Simulation summary

HSE run on diamond cubic Si (space group Fd-3m), Al on Si's site next to Se on Si's site, charge 0, spin 1/2, about C3v symmetry, nucleus: Si with 4 Si at 2.35 to 2.36 Å, 5.81 Å from the atom with the most spin, mean of 6 alike (remark: probably depends on the cell's size; the isotropic part lacks core polarization) finished: ²⁹Si HFC Axx (principal value of smallest magnitude) = -18.1 MHz, middle principal silicon-29 HFC value by magnitude = -18.4 MHz, largest-magnitude principal value of the ²⁹Si hyperfine tensor = -19.9 MHz
HSE run on 4H-SiC, Ru_Si, 4H polytype, charge +1, spin 1/2, on the hexagonal site of Si, about C1 symmetry, nucleus: Si with 4 C at 1.87 to 1.90 Å, 3.11 Å from the atom with the most spin (remark: sensitive to the k-mesh; rough, as it's sensitive to the k-mesh; the isotropic part lacks core polarization) finished: ²⁹Si HFC Axx (principal value of smallest magnitude) = -12.8 MHz, middle principal silicon-29 HFC value by magnitude = -13.2 MHz, largest-magnitude principal value of the ²⁹Si hyperfine tensor = -20.0 MHz